Calculations on LiGe2N3 (space group Cmc21) with DFT-r2SCAN yield a Ps of 129 μC/cm2, an upper-bound estimate of the polarization reversal barrier Eb of 247 meV atom⁻¹, a polar double-well depth (upper bound) of 247 meV atom⁻¹, an ideal polarisation reversal field (upper limit) of 50.7 MV/cm and an energy of the nonpolar reference structure relative to the polar phase of 247 meV atom⁻¹.